First-principles data

the gas-phase dissociative electron attachment e⁻ + c-C5F10 → C5F9 (SMILES F[C]1C(F)(F)C(F)(F)C(F)(F)C1(F)F) + F⁻, parent molecule: decafluorocyclopentane
functional: ωB97M-V//ωB97X-D3(BJ)
remark: not checked against measurements
thermochemical threshold energy at 0 K: 1.44 eV

the gas-phase dissociative electron attachment e⁻ + ZrCl2(NEtMe) → ZrCl2 + NEtMe⁻
functional: r2SCAN-D4//ωB97X-D3(BJ)
remark: not checked against measurements
thermochemical threshold energy at 0 K: 3.44 eV

gas-phase dissociative ionization e⁻ + SiI(NMe2)3 → SiI(NMe2)2 + NMe2⁺ + 2 e⁻
functional: r2SCAN-D4//ωB97X-D3(BJ)
remark: not checked against measurements; a ground state's spin is unsure; the ion is taken intact, though it has a lower isomer
thermochemical threshold energy at 0 K: 12.30 eV

gas-phase dissociative electron attachment e⁻ + GaH2(NEtMe) → GaH2 + NEtMe⁻
functional: r2SCAN-D4//ωB97X-D3(BJ)
remark: not checked against measurements
thermochemical threshold energy at 0 K: 2.68 eV

the gas-phase dissociative electron attachment e⁻ + NiCpH → NiH⁻ + Cp
functional: PBE0-D3(BJ)//ωB97X-D3(BJ)
remark: not checked against measurements; a ground state's spin is unsure
thermochemical threshold energy at 0 K: 2.35 eV

gas-phase dissociative ionization e⁻ + PH(NHMe)2 → PH(NHMe)⁺ + NHMe + 2 e⁻
functional: PBE0-D3(BJ)//ωB97X-D3(BJ)
remark: not checked against measurements
thermochemical threshold energy at 0 K: 10.09 eV

the gas-phase dissociative ionization e⁻ + Ru(CO)4(thf) → Ru(CO)3(thf) + CO⁺ + 2 e⁻, thf: tetrahydrofuran
functional: r2SCAN-D4//ωB97X-D3(BJ)
remark: not checked against measurements
thermochemical threshold energy at 0 K: 15.10 eV

gas-phase negative ion formation via e⁻ + CrOF4 → CrF4 + O⁻
functional: r2SCAN-D4//ωB97X-D3(BJ)
remark: not checked against measurements; the double hybrid and the other functionals disagree
thermochemical threshold energy at 0 K: 1.19 eV

gas-phase dissociative electron attachment e⁻ + InMe(NMe2)2 → InMe(NMe2) + NMe2⁻
functional: PBE0-D3(BJ)//ωB97X-D3(BJ)
remark: not checked against measurements
thermochemical threshold energy at 0 K: 1.92 eV

the gas-phase dissociative ionization e⁻ + Si(allyl)F3 → SiF3⁺ + allyl + 2 e⁻
functional: r2SCAN-D4//ωB97X-D3(BJ)
remark: not checked against measurements
thermochemical threshold energy at 0 K: 12.47 eV

e + GaCl2(OH2) → Cl + GaCl(OH2)+ + 2e (dissociative ionization, gas phase)
functional: B2GP-PLYP-D3(BJ)//ωB97X-D3(BJ)
remark: not checked against measurements
thermochemical threshold energy at 0 K: 10.86 eV

gas-phase DEA reaction CCl2Br + e⁻ → CClBr⁻ + Cl
functional: r2SCAN-D4//ωB97X-D3(BJ)
remark: not checked against measurements
thermochemical threshold energy at 0 K: 1.15 eV

process e⁻ + ZrCl2(OH)2 → ZrCl2(OH) + OH⁻ (dissociative attachment, gas phase)
functional: ωB97M-V//ωB97X-D3(BJ)
remark: not checked against measurements
thermochemical threshold energy at 0 K: 3.67 eV

e + RuF(CO)3 → F + Ru(CO)3+ + 2e (dissociative ionization, gas phase)
functional: r2SCAN-D4//ωB97X-D3(BJ)
remark: not checked against measurements
thermochemical threshold energy at 0 K: 11.95 eV

gas-phase ion-pair formation e⁻ + GeH2(thf) → GeH2⁻ + THF⁺ + e⁻, thf: tetrahydrofuran
functional: B2GP-PLYP-D3(BJ)//ωB97X-D3(BJ)
remark: not checked against measurements
thermochemical threshold energy at 0 K: 9.11 eV

gas-phase dissociative electron attachment e⁻ + GeMe2(SiH3) → GeMe(SiH3)⁻ + CH3
functional: r2SCAN-D4//ωB97X-D3(BJ)
remark: not checked against measurements
thermochemical threshold energy at 0 K: 0.77 eV

gas-phase ion-pair formation e⁻ + dmap → CH2NMe2⁻ + MeCHO⁺ + e⁻, parent molecule: 1-dimethylamino-2-propoxyl radical
functional: r2SCAN-D4//ωB97X-D3(BJ)
remark: not checked against measurements
thermochemical threshold energy at 0 K: 10.45 eV

e + WH2F3 → H + WHF3+ + 2e (dissociative ionization, gas phase)
functional: PBE0-D3(BJ)//ωB97X-D3(BJ)
remark: not checked against measurements
thermochemical threshold energy at 0 K: 10.71 eV

the gas-phase dissociative ionization e⁻ + Al(OEt)3 → Al(OEt)2 + OEt⁺ (rearranged) + 2 e⁻
functional: ωB97M-V//ωB97X-D3(BJ)
remark: not checked against measurements
thermochemical threshold energy at 0 K: 11.22 eV

e + AlH3(AsH3) → H + AlH2(AsH3)+ + 2e (dissociative ionization, gas phase)
functional: ωB97M-V//ωB97X-D3(BJ)
remark: not checked against measurements
thermochemical threshold energy at 0 K: 9.50 eV

gas-phase dissociative electron attachment e⁻ + InH2(tBu) → InH(tBu)⁻ + H
functional: PBE0-D3(BJ)//ωB97X-D3(BJ)
remark: not checked against measurements
thermochemical threshold energy at 0 K: 1.48 eV

gas-phase dissociative electron attachment e⁻ + Se(OMe)2 → Se(OMe)⁻ + OCH3
functional: ωB97M-V//ωB97X-D3(BJ)
remark: not checked against measurements
thermochemical threshold energy at 0 K: 0.55 eV

gas-phase negative ion formation via e⁻ + PtI2 → PtI + I⁻
functional: r2SCAN-D4//ωB97X-D3(BJ)
remark: not checked against measurements
thermochemical threshold energy at 0 K: 0.13 eV

gas-phase dissociative ionization e⁻ + SiI(OMe)2 → SiI(OMe)⁺ + OCH3 + 2 e⁻
functional: r2SCAN-D4//ωB97X-D3(BJ)
remark: not checked against measurements
thermochemical threshold energy at 0 K: 11.43 eV